First-principles data

According to ωB97M-V without VV10//ωB97X-D3(BJ), gaseous Pd(CO) (name: carbonylpalladium) has a dipole moment of 2.46 D.

At the r2SCAN+SOC + Boltzmann transport with a constant relaxation time level, tetragonal SrNi4Sn2 (I4/mcm) (at the r2SCAN equilibrium geometry) (remark: the same calculation in r2SCAN missed its lab check on Hall coefficients for a constant mean free path) shows an ordinary weak-field Hall coefficient at 295 K (negative if electron-like) (field along a) of -0.988 ×10⁻¹⁰ m³/C, an ordinary weak-field Hall coefficient at 295 K (negative if electron-like) (field along c) of -2.41 ×10⁻¹⁰ m³/C and an ordinary weak-field Hall coefficient at 295 K (negative if electron-like) (averaged over directions) of -1.46 ×10⁻¹⁰ m³/C.

At the r2SCAN-D4//ωB97X-D3(BJ) level, the gas-phase dissociative electron attachment e⁻ + C6F14 → n-C4F9⁻ + C2F5 (parent molecule: perfluorohexane) (remark: not checked against measurements) shows a thermochemical threshold energy at 0 K of 1.47 eV.

At the r²SCAN level, an In atom (bonded to 5 O; to 6 O without the defect; 2.68 Å from the defect) at an O vacancy (charge +2; the missing O was bonded to 2 In, 1 Ga and 1 Zn; nearest metals Ga at 2.1 Å, In at 2.2 Å, In at 2.7 Å, Zn at 2.9 Å and Ga at 3.1 Å) in InGaZnO4 in a low-density amorphous state at 4.75 g/cm³ (remark: such values missed their lab check, which had only other elements; a learned potential made the glass; includes a lasting rearrangement of the glass) shows a quadrupole coupling C_Q of ¹¹⁵In of 340 MHz and a field-gradient asymmetry η of 0.41.

According to r²SCAN, wurtzite GaN with Mg on 25% of the cation sites and Mo on 8.33% of the cation sites (stress-free, one quasi-random Ga32Mg12Mo4N48 cell) (remark: not checked against measurements; the gap is narrow, which makes responses unsure) has an electromechanical coupling kt² of 2.8 %.

According to r2SCAN+rVV10, the reaction Ru(tmm)(CO)3 → Ru(tmm)(CO)2* + CO (Ru(tmm)(CO)3 = tricarbonyl(trimethylenemethane)ruthenium) at a full inhibitor layer of acetic acid (bound by AcOH + OH* → C2H3O2* + H2O; 6.7 per nm²), less one molecule per cell, on non-crystalline HfO2 with 6.7 surface OH groups per square nanometer (1.19 nm² surface unit cell) (remark: not checked against measurements; a surface atom is drawn up, over an unknown barrier; from a constrained structure, not a true saddle; one patch of a glass that a learned potential made) has a transition-state energy (relative to the separated reactants) of 4.29 eV, an activation barrier (from the adsorbed state) of 4.81 eV and a shift of the transition-state energy by the inhibitor (inhibited less uninhibited surface, each at its best site) of 3.58 eV.

At the HSE06 (relaxed in HSE06) level, N on O's site in amorphous In-Zn oxide (In:Zn = 1:1) (at an O site originally bonded to Zn at 1.95 Å, In at 2.05 Å, In at 2.11 Å) (remark: a learned potential made the glass; not checked against measurements, and a related check on crystals missed; one site in one model) shows an effective correlation energy U of -0.43 eV.

According to RPBE on rescaled rev-vdW-DF2 geometries, inward diffusion of B at the Pt(111) surface (2.1 B atoms/nm², from its most stable site on the surface to that up to 2.15 Å deep) (remark: not checked against measurements) has an overall barrier (without zero-point energy) of 0.00 eV.

According to RPBE-D3//r2SCAN+rVV10, N2O on mono-Cl-terminated Si(100)-(2×1), both dimer atoms carrying one Cl each (molecularly adsorbed at 0.85 per nm²) (remark: not checked against measurements; at best metastable, as a reacted form is lower in r2SCAN+rVV10) has an adsorption energy (negative if bound) of -0.12 eV.

According to a mean-field microkinetic model on r2SCAN+rVV10//rev-vdW-DF2 (worse than guessing on published processes), thermal ALD of Al3Ti on Al-terminated Al3Ti(110) from TiI4, then Al(C2H5)3 (doses: 10 Pa for 2 s then 100 Pa for 10 s, with 5 s purges) (remark: this model missed its lab check; saturation is unsure, as dense layers rebuild the surface; no growth of Al3Ti, with solid TiC favoured; that may be false, as this functional puts deposition too far uphill; not yet steady) has a net Al growth per cycle (100 °C) of 0.00 atoms/nm² and a net Ti growth per cycle (100 °C) of 0.00 atoms/nm².

At the harmonic transition-state theory on RPBE//rev-vdW-DF2 level, N2* → 2 N* on Cu(111) shows a log10 of the forward rate constant in s⁻¹ (200 °C) of -38.3, a log10 of the forward rate constant in s⁻¹ (300 °C) of -30.1, a log10 of the forward rate constant in s⁻¹ (400 °C) of -24.2, a log10 of the backward rate constant in s⁻¹ (300 °C, per site at unit coverages) of 3.6 and a log10 of the reaction probability per collision from the gas (300 °C) of -43.7.

At the RPBE//rev-vdW-DF2 level, the reaction RuO(C2H5)F3* → RuOF3* + C2H5* on Ru(0001) (remark: this method puts whole depositions too far uphill) shows a reaction energy (each species adsorbed separately) of -0.32 eV.